A sheet of ScHO2 (space group Cmc21) (2 layers) was studied in LAK, where its EA equals 0.82 eV.